DFT results

[r²SCAN-D4//ωB97X-D3(BJ)] gaseous SnH2F2, name: difluorodihydridotin (remark: not checked against measurements): ionization energy without geometry relaxation = 11.93 eV, adiabatic IE = 11.50 eV, EA_adiab = 0.98 eV, vertical detachment energy of the anion = 2.77 eV
[hybrid DFT (HSE06)] N on Si's site with added H near the interface of HfO2/SiO2 on Si0.75Ge0.25(001) strained to Si, Si0.75Ge0.25 side, 2.7 Å from interface 1, i.e. the upper (001) face of Si0.75Ge0.25 meeting SiO2 (remark: one site in one model; not checked against measurements): defect passivation energy with a reservoir of H2 molecules and a mid-gap Fermi level in Si0.75Ge0.25 (negative for an exothermic reaction) = -0.84 eV
[r²SCAN on r²SCAN+rVV10 geometries] freestanding HfO2 membrane with (111) faces and 5 cation layers, derived from the polar oIII polymorph (Pca2_1), polar c axis, coverage of 2 H2O per 45 Å² on each face (remark: not checked against measurements; sensitive to the arrangement of H): vacuum level offset ΔE_vac (positive polar face minus negative polar face) = -1.65 eV
[hybrid DFT (HSE06)] aluminum diboride (AlB2) (space group P6/mmm) (remark: not checked against measurements): Sharvin conductance per unit area through the (0001) plane = 0.995 ×10¹⁵ S/m², Sharvin conductance per unit area through the (10-10) plane = 0.751 ×10¹⁵ S/m², Sharvin conductance per unit area through the (11-20) plane = 0.713 ×10¹⁵ S/m², Sharvin conductance per unit area through the (10-11) plane = 0.815 ×10¹⁵ S/m², ⟨G/A⟩ in the ballistic limit, averaged over all plane normals = 0.814 ×10¹⁵ S/m²
[transition-state theory on r²SCAN+rVV10] amorphous SiO2 with 4.1 OH per nm², dimethylbis(methylcyclopentadienyl)hafnium adsorbed on a full inhibitor layer of (dimethylamino)trimethylsilane (bound by SiMe3(NMe2) + H* → SiC3H9* + C2H7N; 2.8 per nm²), less one molecule per cell,, 1.45 nm² cell (remark: not checked against measurements; one patch of a glass that a learned potential made; the slab has a lower form; with estimated vibrations): Arrhenius activation energy of molecular desorption at 250 °C = 0.72 eV, log10 of the prefactor of molecular desorption in s⁻¹ at 250 °C = 18.4, log10 k_des (k_des in s⁻¹) for desorption of the intact molecule at 150 °C = 9.8, log10 k_des (k_des in s⁻¹) for desorption of the intact molecule at 250 °C = 11.4, log10 k_des (k_des in s⁻¹) for desorption of the intact molecule at 350 °C = 12.5
[HSE06 on r²SCAN geometries] amorphous 5:1:3 indium-gallium-zinc oxide, Ga atom (neighbours O at 1.80, 1.84 and 1.91 Å; H at 1.65 Å; nearest metal Zn at 3.15 Å; 1.65 Å from the defect) at an O vacancy holding one H (charge -1; as H on metal; the missing O was bonded to 2 In, 1 Ga and 1 Zn; nearest metals Ga at 2.0 Å, In at 2.2 Å, In at 2.2 Å, Zn at 2.3 Å and In at 3.4 Å) (remark: such values missed their lab check; a learned potential made the glass; it may ionize in a larger cell; metals trap two of the electrons, and in HSE06 such forms are almost never as stable as charge +1): ⁷¹Ga C_Q = -21.6 MHz, EFG tensor asymmetry = 0.10
[DFT (r2SCAN)] cubic Y2O3 (space group Ia-3), Cl on O's site, in its lowest form at each charge (remark: the supercell may bias an open shell's anisotropy; not checked against measurements): lower bound over defect orientations of the formation energy change per unit tensile biaxial strain in the (001) plane, defect charge 0 = -160 meV/%, upper bound over defect orientations of the formation energy change per unit tensile biaxial strain in the (001) plane, defect charge 0 = -91 meV/%, lowest slope of formation energy vs. tensile strain among defect orientations, uniaxial stress along [110], charge 0 = -119 meV/%, strain derivative of the defect formation energy for uniaxial stress along [110] (tensile strain positive), charge state 0, maximum over defect orientations = -10 meV/%
[scalar-relativistic PBE0] isolated system of one neutral beryllium atom and one neutral manganese atom, zero of energy at infinitely separated atoms, lowest electronic state obtained (remark: not checked against measurements): interaction energy at a separation of 1.4 Å = 3.947 eV, interaction energy at a separation of 1.5 Å = 2.834 eV, interaction energy at a separation of 1.6 Å = 2.064 eV, interaction energy at a separation of 1.8 Å = 1.023 eV, interaction energy at a separation of 2 Å = 0.323 eV, interaction energy at a separation of 2.2 Å = 0.111 eV
[r²SCAN+rVV10 on rescaled rev-vdW-DF2 geometries] substitutional Si at the Al site 2.1 Å below the Al/Ni-terminated NiAl(110) surface (remark: the same calculation in rev-vdW-DF2 missed its lab check on pure metals): ΔE_sub (Si from Si(s), Al to Al(s)) = 0.19 eV, segregation energy E_seg with respect to the same type of site at a depth of 4.2 Å (negative if this site is favoured) = -0.18 eV
[HSE06 ΔSCF on r²SCAN+rVV10 geometries] bare, unpassivated amorphous InGaZnO4, N atom (in C6H18N3Si; bonded to 2 C and Si; one of 2 alike) of reacted SiH(NMe2)3 (split into C6H18N3Si (on O and Zn) and H (on Ga)), surface coverage 0.86 nm⁻² (remark: not checked against measurements; one small patch, and a learned potential made the glass; other products may be lower): N 1s CLS (ref.: N bonded to 2 C and Si in SiH(NMe2)3 gas) = 0.62 eV
[ωB97M-V//ωB97X-D3(BJ)] the gas-phase dissociation Fe(CO)3(N2) → Fe(CO)2(N2) + CO (remark: not checked against measurements; a ground state's spin is unsure): bond dissociation energy (BDE) at 0 K = 1.27 eV
[r²SCAN+rVV10] Ru(EtCp)2 adsorbed on hydroxylated rutile SnO2(110), with 4.7 terminal OH and 4.7 bridging OH per nm², molecular adsorption, coverage 0.78 nm⁻² (remark: the gap nearly closes, so it's sensitive to the cell and method): total Bader charge summed over the adsorbate atoms, net of nuclear charge = 0.12 e, VL shift upon adsorption = -0.48 eV